Computed values

| formula | space group | case | method | remark | result |
|---|---|---|---|---|---|
| BiOBr | - | sheet | GGA-PBEsol | - | ionisation energy 7.2 eV |
| ordered Ga$_{0.75}$Al$_{0.25}$N | P$\bar{4}$3m | +1% [111] uniaxial strain, lateral dimensions fixed | GGA-PBEsol | without LO-TO splitting | highest-frequency Γ mode without LO–TO splitting 685 cm-1 |
| InAlO3 | I4/mcm | - | GGA-PBEsol | doubtful | c-axis length 7.192 Å; mean bond length between the In site and its 4 nearest neighbours 2.216 Å |
| RuVS$_4$ | P2$_1$/c | external pressure of 5 GPa | GGA-PBE | - | mean atomic volume 15 Å3/atom |
| ZnS | P63mc | +2% biaxial strain in the (0001) plane, other dimensions held | PET-OMat-S (machine-learned potential) | - | strain energy 8.245 meV per atom; mean in-plane stress σ$_∥$ (positive = tensile) 3.116 GPa |
| CrTa$_3$O$_8$ | Immm | - | GGA-PBE | - | density of states N(E) averaged over approximately E$_F$ ± 0.4 eV 0.335 states/eV per atom; spin polarisation in the vicinity of the Fermi level -32.17 %; largest local spin magnetic moment μ$_{spin}$ 2.693 μ_B |
| ordered GeS$_{0.5}$Se$_{0.5}$ | P2$_1$/m | -1.6% uniaxial deformation along [100] | GGA-PBEsol | - | directional harmonic mean hole mass ⟨1/m$_h$*⟩⁻¹ 0.412 m₀ |
| Sn$_2$ZnMgO$_6$ | R3 | - | GGA-PBE | - | directional harmonic mean hole mass ⟨1/m$_h$*⟩⁻¹ 2.036 m₀ |
| Si$_2$Bi$_3$PO$_{14}$ | P1 | - | MACE-MPA-0 (machine-learned potential) | - | wavenumber of the lowest-lying optical phonon at the Brillouin zone centre (negative if imaginary) 52.48 cm-1 |
| rutile nickel(II) fluoride | - | (001) in-plane biaxial strain of -1.6% | MACE-MPA-0 (machine-learned potential) | without LO-TO splitting | highest-frequency Γ mode without LO–TO splitting 487 cm-1 |
| NbSiC$_2$ | P3m1 | - | SevenNet-0 (machine-learned potential) | - | elastic stiffness coefficient c$_{44}$ 52.12 GPa; Poisson's ratio (Voigt–Reuss–Hill average) 0.350; polycrystalline longitudinal sound velocity 7.495 km/s; shear sound speed (polycrystalline) 3.598 km/s; θ$_D$^el 522.5 K |
| Cu2AgIn | F-43m | on the lattice of Li2AgIn | vdW-DF-C09 | without LO-TO splitting | highest-frequency Γ mode without LO–TO splitting 145 cm-1 |